Calculated properties

crystal	symmetry	system	method	result	measured
NiF3	R-3	-	r²SCAN+U fit to orders	spin-wave bandwidth (total-energy mapping method) 38 meV; Weiss constant from a fit to ordered spin states 98 K; Dsw (energy-mapping method) 141 meV Å²	-
LiZnIn2P3	I-4m2	-	r2SCAN meta-GGA	heat of formation -0.5 eV per atom	-
KUOsO6	No. 216	-	r²SCAN+U	ρ_calc 7.18 g/cm3; decomposition energy (negative if stable) 71 meV atom⁻¹	-
TlInS2-III	No. 194	-	r²SCANh	magnetic moment 0.0 μB/atom	-
CsLaMnSe3	No. 63	-	r²SCAN+rVV10	maximum local magnetic moment 4.17 Bohr magnetons; μ0M 0.00 T; energy gain of the FM state over the most stable alternative spin configuration -42 meV per magnetic atom	-
InAlO3	No. 194	-	DFT (PBE)	magnetic moment 0.0 μB/atom	-
Rb2NaBiBr6	No. 225	-	a fit to the RPA's screening (on r²SCAN's bands)	range-separation parameter of the model dielectric function 1.13 Å⁻¹	-
CuMnO2	C2/m	-	r²SCAN+rVV10	magnetic moment 0.0 μB/atom	-
SrSn2ICl5	No. 40	ion: Cl, by: vacancy	the learned potential PET-MAD (on structures that it relaxed and DFT didn't)	Cl vacancy migration barrier from a machine-learned potential 0.36 eV; 3D percolation barrier for chlorine vacancy hopping, computed with a machine-learning force field (MLFF) 0.61 eV	-
VReCl6	P312	-	HSE06 hybrid DFT	maximum local magnetic moment 2.44 Bohr magnetons; μ0M 0.00 T; energy gain of the FM state over the most stable alternative spin configuration -22 meV per magnetic atom	-
Ti2SiO5	No. 141	-	r²SCAN+U	magnetic moment 0.0 μB/atom	-
fluorite-type FeF2	-	-	r²SCAN+U	ρ_calc 4.79 g/cm3; decomposition energy (negative if stable) 74 meV atom⁻¹	FeF2 (rutile, P42/mnm): density = 4.28 g/cm³